Simulation summary

1. HfS1.259Se0.741 (P-3m1), random alloy: HSE06 hybrid DFT bandgap calculated with spin–orbit coupling (SOC) 1.52 eV, smallest direct gap among the calculated k-points 2.56 eV, computed band-gap bowing 0.21 eV
2. Mg5B3O9F (#62), v_O defect, 8d (0.01, 0.14, 0.81), at the defect's most favourable chemical potentials: r2SCAN with HSE06 band edges (remark: further charges may be stable) E_form (EF at midgap) 2.14 eV
3. YRhB4 (Pbam), (010) surface, ending in 2 B over Y: r2SCAN meta-GGA tensile surface stress τ averaged over in-plane directions 0.1 N/m
4. D03 AlCu3, dilute Sc solute: r2SCAN meta-GGA (remark: it replaces Al; with a chemical potential of -0.61 eV for the replaced atom) enthalpy of solution from the pure element -0.07 eV
5. Co2K3F7(100) (#5), terminated by F over K, from the bulk band edges: HSE06 hybrid DFT ionization energy 5.24 eV
6. takedaite (calcium orthoborate), (01-12) slab, terminated by O over Ca, from the bulk band edges: r2SCAN meta-GGA electron affinity 0.22 eV
7. Si2BAs(001) (#122), terminated by half a layer of BAs over 2 Si, from the bulk band edges: HSE06 hybrid DFT ionization energy 5.25 eV
8. Cd2SnGeP4 (I-4), V on Sn's site, in the growth that favours it most: r2SCAN with HSE06 band edges E_form (EF at midgap) 1.39 eV